formula & space group & functional & result & observed \\
\hline
Tl2PbTe2 & R-3m & r²SCAN shifted to the HSE06 gap with spin–orbit coupling & static refractive index n(0) 5.32; optical dielectric constant 28.3; real refractive index (589 nm) 5.61; Δn(λ → ∞) 0.811; birefringence at a wavelength of 589 nm 0.555; direct optical absorption onset E_onset at 1 μm⁻¹ 0.25 eV & - \\
Dy3GaO6 & Cmc21 & r²SCAN shifted to the HSE06 gap & static refractive index n(0) 1.92; optical dielectric constant 3.67; real refractive index (589 nm) 1.94; Δn(λ → ∞) 0.031; birefringence at a wavelength of 589 nm 0.033; ν_d 47 & - \\
RbTlCu2I4 & I222 & r²SCAN+rVV10 shifted to the HSE06 gap & static refractive index n(0) 2.10; optical dielectric constant 4.43; real refractive index (589 nm) 2.21; Δn(λ → ∞) 0.063; birefringence at a wavelength of 589 nm 0.051; ν_d 14 & - \\
C11H15N3O2 & C2/c & r²SCAN+rVV10 shifted to the HSE06 gap & static refractive index n(0) 1.84; optical dielectric constant 3.37; real refractive index (589 nm) 1.93; Δn(λ → ∞) 0.551; birefringence at a wavelength of 589 nm 0.695; ν_d 10 & - \\
Na3Tb2DyTe6 & C2/m & r²SCAN+rVV10 shifted to the HSE06 gap & static refractive index n(0) 2.62; optical dielectric constant 6.88; real refractive index (589 nm) 2.96; Δn(λ → ∞) 0.175; birefringence at a wavelength of 589 nm 0.318; direct optical absorption onset E_onset at 1 μm⁻¹ 2.86 eV & - \\
La2OSeCl2 & Pmc21 & r²SCAN shifted to the HSE06 gap & static refractive index n(0) 2.19; optical dielectric constant 4.80; real refractive index (589 nm) 2.28; Δn(λ → ∞) 0.113; birefringence at a wavelength of 589 nm 0.139; ν_d 18 & - \\
Rb2AgTaS4 & Fddd & r²SCAN+rVV10 shifted to the HSE06 gap & static refractive index n(0) 2.10; optical dielectric constant 4.42; real refractive index (589 nm) 2.20; Δn(λ → ∞) 0.110; birefringence at a wavelength of 589 nm 0.127; ν_d 14 & - \\
PbWF5 & C2/c & r²SCAN+U shifted to the HSE06 gap & static refractive index n(0) 1.68; optical dielectric constant 2.82; real refractive index (589 nm) 1.71; Δn(λ → ∞) 0.028; birefringence at a wavelength of 589 nm 0.033; direct optical absorption onset E_onset at 1 μm⁻¹ 3.32 eV & - \\
YAgMgTe3 & P21/m & r²SCAN+rVV10 shifted to the HSE06 gap & static refractive index n(0) 3.15; optical dielectric constant 9.90; real refractive index (589 nm) 3.82; Δn(λ → ∞) 0.130; birefringence at a wavelength of 589 nm 0.144; direct optical absorption onset E_onset at 1 μm⁻¹ 1.22 eV & - \\
Y2CrN4 & P21/m & r²SCAN shifted to the HSE06 gap & static refractive index n(0) 2.71; optical dielectric constant 7.36; real refractive index (589 nm) 2.94; Δn(λ → ∞) 0.138; birefringence at a wavelength of 589 nm 0.185; direct optical absorption onset E_onset at 1 μm⁻¹ 2.78 eV & - \\
ordered K0.5Li0.5InBr4 & I-4m2 & r²SCAN+rVV10 shifted to the HSE06 gap & static refractive index n(0) 1.77; optical dielectric constant 3.13; real refractive index (589 nm) 1.82; Δn(λ → ∞) 0.100; birefringence at a wavelength of 589 nm 0.119; ν_d 22 & - \\
CdGaWO5 & C2/c & r²SCAN+U shifted to the HSE06 gap & static refractive index n(0) 2.18; optical dielectric constant 4.76; real refractive index (589 nm) 2.31; Δn(λ → ∞) 0.079; birefringence at a wavelength of 589 nm 0.098; direct optical absorption onset E_onset at 1 μm⁻¹ 1.71 eV & - \\
Li3LaSm2Se6 & C2/m & r²SCAN shifted to the HSE06 gap & static refractive index n(0) 2.48; optical dielectric constant 6.14; real refractive index (589 nm) 2.67; Δn(λ → ∞) 0.104; birefringence at a wavelength of 589 nm 0.133; direct optical absorption onset E_onset at 1 μm⁻¹ 3.20 eV & - \\
RbTlIrCl6 & P312 & r²SCAN+rVV10 shifted to the HSE06 gap & static refractive index n(0) 2.58; optical dielectric constant 6.67; real refractive index (589 nm) 1.53; Δn(λ → ∞) 0.583; birefringence at a wavelength of 589 nm 0.641; direct optical absorption onset E_onset at 1 μm⁻¹ 0.76 eV & - \\
Mg4NF5 & C2/m & r²SCAN shifted to the HSE06 gap & static refractive index n(0) 1.52; optical dielectric constant 2.33; real refractive index (589 nm) 1.54; Δn(λ → ∞) 0.023; birefringence at a wavelength of 589 nm 0.026; ν_d 48 & - \\
RaSrBiI & R3m & r²SCAN shifted to the HSE06 gap with spin–orbit coupling & static refractive index n(0) 2.67; optical dielectric constant 7.11; real refractive index (589 nm) 2.80; Δn(λ → ∞) 0.045; birefringence at a wavelength of 589 nm 0.361; direct optical absorption onset E_onset at 1 μm⁻¹ 1.14 eV & - \\
RbGaSn2F8 & P-1 & r²SCAN+rVV10 shifted to the HSE06 gap & static refractive index n(0) 1.67; optical dielectric constant 2.80; real refractive index (589 nm) 1.71; Δn(λ → ∞) 0.057; birefringence at a wavelength of 589 nm 0.068; ν_d 30 & - \\
GeSe & I4/m & r²SCAN+rVV10 shifted to the HSE06 gap & static refractive index n(0) 4.00; optical dielectric constant 16.0; real refractive index (589 nm) 5.04; Δn(λ → ∞) 1.684; birefringence at a wavelength of 589 nm 2.273; direct optical absorption onset E_onset at 1 μm⁻¹ 1.52 eV & GeSe (Pnma): refractive index = 4.25 (at 589 nm) \\
C7H7ClN2 & Cc & r²SCAN+rVV10 shifted to the HSE06 gap & static refractive index n(0) 1.81; optical dielectric constant 3.26; real refractive index (589 nm) 1.85; Δn(λ → ∞) 0.379; birefringence at a wavelength of 589 nm 0.425; ν_d 23 & - \\
ScAs3O9 & Cc & r²SCAN shifted to the HSE06 gap & static refractive index n(0) 1.71; optical dielectric constant 2.93; real refractive index (589 nm) 1.73; Δn(λ → ∞) 0.026; birefringence at a wavelength of 589 nm 0.027; ν_d 44 & - \\
BiScGeO5 & C2/c & r²SCAN shifted to the HSE06 gap with spin–orbit coupling & static refractive index n(0) 2.14; optical dielectric constant 4.59; real refractive index (589 nm) 2.22; Δn(λ → ∞) 0.046; birefringence at a wavelength of 589 nm 0.044; ν_d 19 & - \\
Rb2Ag2MgCl6 & R-3m & r²SCAN+rVV10 shifted to the HSE06 gap & static refractive index n(0) 1.72; optical dielectric constant 2.94; real refractive index (589 nm) 1.75; Δn(λ → ∞) 0.050; birefringence at a wavelength of 589 nm 0.059; ν_d 33 & - \\
C9H13ClN2O5 & P-1 & r²SCAN+rVV10 shifted to the HSE06 gap & static refractive index n(0) 1.68; optical dielectric constant 2.82; real refractive index (589 nm) 1.71; Δn(λ → ∞) 0.217; birefringence at a wavelength of 589 nm 0.244; ν_d 30 & - \\
FeCm2SbO7 & Imma & r²SCAN+U shifted to the HSE06 gap & static refractive index n(0) 2.11; optical dielectric constant 4.47; real refractive index (589 nm) 2.17; Δn(λ → ∞) 0.059; birefringence at a wavelength of 589 nm 0.074; ν_d 25 & - \\